{"compound": "C1 Cr1 Li2 O7 P1", "space_group": "P21, No. 4", "method": "r2SCAN+U shifted to the HSE06 gap", "refractive index n along [010] at λ = 589 nm": 1.63, "refractive index at 589 nm in a direction 22° from the a axis": 1.66, "index of refraction at 589 nm for light polarized 16° from the c-axis": 1.76}
{"compound": "Tl6AtBr5", "space_group": "C2/m", "method": "r2SCAN+rVV10 shifted to the HSE06 gap", "refractive index at 589 nm in a direction 38° from the a axis": 2.45, "index of refraction at 589 nm for light polarized 18° from the c-axis": 2.46, "refractive index n along [010] at λ = 589 nm": 2.47}